compound & symmetry & case & theory & result \\
\hline
(111) PdO₂ surface & Pa3̄ & slab: large & RPBE & H adsorption energy (RPBE) -1.84 eV \\
(010) LaPt₄Ga surface & Cmmm & - & RPBE & H adsorption energy (RPBE) -0.16 eV; RPBE adsorption energy of CH₃ 0.46 eV; ΔE_H* − ΔE_CH₃* from RPBE -0.62 eV \\
(110) ordered PdGe₀.₅Si₀.₅ surface & Pmc2₁ & slab: large & RPBE & H adsorption energy (RPBE) -0.42 eV; RPBE adsorption energy of CO -0.41 eV; ΔE_H* − ΔE_CO* from RPBE -0.02 eV \\
(010) Ag₂In₆Ga₂As₇Te₃ surface & C2 & slab: large & RPBE & H adsorption energy (RPBE) -0.42 eV; Cl adsorption energy (RPBE) -0.25 eV; hydrogen adsorption energy minus chlorine adsorption energy calculated with the RPBE functional -0.17 eV \\